detailed balance with unit sticking on optB88-vdW//rev-vdW-DF2 predicts that Al(N(CH<sub>3</sub>)<sub>2</sub>)F<sub>2</sub> on Al-terminated D0_23 ZrAl<sub>3</sub>(110) (remark: the same calculation in rev-vdW-DF2 missed its lab check on binding energies) has a log₁₀ of the desorption rate coefficient in s⁻¹ at 200 °C of -9.6, a log₁₀ of the desorption rate coefficient in s⁻¹ at 300 °C of -4.8 and a log₁₀ of the desorption rate coefficient in s⁻¹ at 400 °C of -1.4.
detailed balance with unit sticking on optB88-vdW//rev-vdW-DF2 gives Ni(iPr-amd)2 adsorbed on Ni/Si-terminated NiSi(010) (axes b < a < c) (iPr-amd: N,N'-diisopropylacetamidinate) (remark: the same calculation in rev-vdW-DF2 missed its lab check on binding energies; the surface itself rearranges) a log₁₀ of the desorption rate coefficient in s⁻¹ at 200 °C of -18.2, a log₁₀ of the desorption rate coefficient in s⁻¹ at 300 °C of -11.2 and a log₁₀ of the desorption rate coefficient in s⁻¹ at 400 °C of -6.3.
detailed balance with unit sticking on optB88-vdW//rev-vdW-DF2 gives MoOI3 adsorbed on Mo/Si-terminated tetragonal MoSi2(110) (remark: the same calculation in rev-vdW-DF2 missed its lab check on binding energies) a log₁₀ of the desorption rate coefficient in s⁻¹ at 200 °C of -36.9, a log₁₀ of the desorption rate coefficient in s⁻¹ at 300 °C of -27.1 and a log₁₀ of the desorption rate coefficient in s⁻¹ at 400 °C of -20.2.
detailed balance with unit sticking on RPBE//rev-vdW-DF2 gives CH<sub>3</sub>C(O)CHCCH<sub>2</sub>(ads) on RuAl(110) with Al/Ru termination (remark: the same calculation in rev-vdW-DF2 missed its lab check on binding energies) a log₁₀ of the desorption rate coefficient in s⁻¹ at 200 °C of 1.6, a log₁₀ of the desorption rate coefficient in s⁻¹ at 300 °C of 4.7 and a log₁₀ of the desorption rate coefficient in s⁻¹ at 400 °C of 6.9.
detailed balance with unit sticking on optB88-vdW//rev-vdW-DF2 gives Al(Me-amd)I2 adsorbed on Al-terminated θ-CuAl2(001) (Me-amd: N,N'-dimethylacetamidinate) (remark: the same calculation in rev-vdW-DF2 missed its lab check on binding energies) a log₁₀ of the desorption rate coefficient in s⁻¹ at 200 °C of -0.9.
detailed balance with unit sticking on r²SCAN+rVV10//rev-vdW-DF2 gives the CH<sub>2</sub>CH<sub>2</sub>CH<sub>2</sub>CH<sub>2</sub>CH<sub>2</sub>CH<sub>2</sub> ring adsorbed on Ir(100) (remark: the same calculation in rev-vdW-DF2 missed its lab check on binding energies) a log₁₀ of the desorption rate coefficient in s⁻¹ at 200 °C of 5.4, a log₁₀ of the desorption rate coefficient in s⁻¹ at 300 °C of 7.2 and a log₁₀ of the desorption rate coefficient in s⁻¹ at 400 °C of 8.3.
detailed balance with unit sticking on optB88-vdW//rev-vdW-DF2 gives CHCCHCCO on the (100) surface of rhodium (remark: the same calculation in rev-vdW-DF2 missed its lab check on binding energies) a log₁₀ of the desorption rate coefficient in s⁻¹ at 200 °C of -39.3, a log₁₀ of the desorption rate coefficient in s⁻¹ at 300 °C of -28.9 and a log₁₀ of the desorption rate coefficient in s⁻¹ at 400 °C of -21.7.
detailed balance with unit sticking on RPBE//rev-vdW-DF2 predicts that CH<sub>3</sub> adsorbed on the (10-11) facet of Ni<sub>2</sub>Al<sub>3</sub> with Al as the terminating layer (remark: the same calculation in rev-vdW-DF2 missed its lab check on binding energies) has a log₁₀ of the desorption rate coefficient in s⁻¹ at 200 °C of -7.3, a log₁₀ of the desorption rate coefficient in s⁻¹ at 300 °C of -3.3 and a log₁₀ of the desorption rate coefficient in s⁻¹ at 400 °C of -0.6.
detailed balance with unit sticking on rev-vdW-DF2 gives CH3CHCH2 adsorbed on Pt(111) (remark: this method missed its lab check on binding energies) a log₁₀ of the desorption rate coefficient in s⁻¹ at 200 °C of 2.4, a log₁₀ of the desorption rate coefficient in s⁻¹ at 300 °C of 5.1 and a log₁₀ of the desorption rate coefficient in s⁻¹ at 400 °C of 6.9.
detailed balance with unit sticking on optB88-vdW//rev-vdW-DF2 predicts that vtms adsorbed on Al/Cu-terminated η2-CuAl(001) (axes b < c < a) (vtms: vinyltrimethylsilane, SiC5H12) (remark: the same calculation in rev-vdW-DF2 missed its lab check on binding energies) has a log₁₀ of the desorption rate coefficient in s⁻¹ at 200 °C of -0.9, a log₁₀ of the desorption rate coefficient in s⁻¹ at 300 °C of 2.4 and a log₁₀ of the desorption rate coefficient in s⁻¹ at 400 °C of 4.7.
detailed balance with unit sticking on RPBE//rev-vdW-DF2 predicts that NH<sub>3</sub> adsorbed on the (100) facet of NiAl with Al as the terminating layer (remark: the same calculation in rev-vdW-DF2 missed its lab check on binding energies) has a log₁₀ of the desorption rate coefficient in s⁻¹ at 200 °C of 6.5, a log₁₀ of the desorption rate coefficient in s⁻¹ at 300 °C of 8.0 and a log₁₀ of the desorption rate coefficient in s⁻¹ at 400 °C of 9.0.
detailed balance with unit sticking on optB88-vdW//rev-vdW-DF2 gives CO(ads) on Ti<sub>5</sub>Si<sub>3</sub>(0001) with Si/Ti termination (remark: the same calculation in rev-vdW-DF2 missed its lab check on binding energies; the program warned about an electronic state) a log₁₀ of the desorption rate coefficient in s⁻¹ at 200 °C of -9.7, a log₁₀ of the desorption rate coefficient in s⁻¹ at 300 °C of -5.1 and a log₁₀ of the desorption rate coefficient in s⁻¹ at 400 °C of -1.9.
detailed balance with unit sticking on r²SCAN+rVV10//rev-vdW-DF2 gives SiBr<sub>3</sub>I adsorbed on the (110) facet of Mo<sub>5</sub>Si<sub>3</sub> with Si as the terminating layer (remark: the same calculation in rev-vdW-DF2 missed its lab check on binding energies) a log₁₀ of the desorption rate coefficient in s⁻¹ at 200 °C of 9.6, a log₁₀ of the desorption rate coefficient in s⁻¹ at 300 °C of 10.8 and a log₁₀ of the desorption rate coefficient in s⁻¹ at 400 °C of 11.6.
detailed balance with unit sticking on r²SCAN+rVV10//rev-vdW-DF2 gives CH3I adsorbed on Si/Ti-terminated C54-TiSi2(131) (axes a < b < c) (remark: the same calculation in rev-vdW-DF2 missed its lab check on binding energies) a log₁₀ of the desorption rate coefficient in s⁻¹ at 200 °C of 3.7, a log₁₀ of the desorption rate coefficient in s⁻¹ at 300 °C of 5.6 and a log₁₀ of the desorption rate coefficient in s⁻¹ at 400 °C of 7.0.
detailed balance with unit sticking on optB88-vdW//rev-vdW-DF2 gives SiBr<sub>2</sub>(ads) on HfSi(210) (Si-term., b < c < a) (remark: the same calculation in rev-vdW-DF2 missed its lab check on binding energies; some starts fell apart, so it may be short-lived) a log₁₀ of the desorption rate coefficient in s⁻¹ at 200 °C of -12.8, a log₁₀ of the desorption rate coefficient in s⁻¹ at 300 °C of -7.6 and a log₁₀ of the desorption rate coefficient in s⁻¹ at 400 °C of -4.1.